Calculated properties

bare W(110) versus amorphous Si3N4 with surface densities of 4.3 nm⁻² NH2 and 4.3 nm⁻² NH, initial uptake of bis(cyclopentadienyl)dimethylhafnium after the inhibitor 3-hexyne (100 Pa; a layer with a one-molecule gap in each cell wherever it stays), p_precursor = 10 Pa; transition-state theory on r2SCAN+rVV10 (no better than guessing on published processes) (remark: this method missed its lab check on sticking probabilities; first steps on ideal surfaces, not a film's selectivity; one patch of a glass that a learned potential made; the slab has a lower form; this approach missed its lab check on selectivity; uptake on W(110) is rough); log10 of the uptake rate on W(110) over that on Si3N4 (150 °C): -20.0; log10 of the uptake rate on W(110) over that on Si3N4 (250 °C): -16.4
the aqueous cleavage of the Si-C bond of Si(OH)3-C2H5 (a cluster model of a low-k film, as made or after a plasma) by water, 3 further explicit waters, in pure water, dissociative path; PBE0-D3(BJ)/SMD//B3LYP-D4 (remark: this method missed its lab check); Gibbs energy barrier at 25 °C (largest rise from the reactants or any minimum reached first): 192.6 kJ/mol; log10 of the Eyring rate per bond in s⁻¹ (25 °C, in pure water): -21.0
gas-phase reaction Hf(CH3)2Cp2 + cyclo[OSiH2OSiH2] → Hf(OSiH2OSiH2(cyclo[CHCHCHCHCH]))(CH3)2Cp, second reactant: a molecular model of a siloxane ring of two Si; surface modeled: silica; ωB97X-D3(BJ); Hf-C distance (reacting bond in the first reactant): 2.50 Å; Hf-C Mayer bond order (reacting bond in the first reactant): 1.67; Hirshfeld charge on the Hf in the first reactant: 0.53 e; Si-O distance (reacting bond in the second reactant): 1.68 Å; Si-O Mayer bond order (reacting bond in the second reactant): 1.06; Hirshfeld charge on the Si at the reaction site in the second reactant: 0.5 e
isolated system of one neutral molybdenum atom and one neutral bismuth atom, lowest potential curve found, separated-atom asymptote set to zero; scalar-relativistic PBE0 (remark: not checked against measurements; lacks spin-orbit coupling, which matters here); interaction energy (1.2 Å apart): 133.5 eV; interaction energy (1.3 Å apart): 90.28 eV; interaction energy (1.4 Å apart): 61.50 eV; interaction energy (1.5 Å apart): 41.74 eV; interaction energy (1.6 Å apart): 27.84 eV; interaction energy (1.8 Å apart): 11.10 eV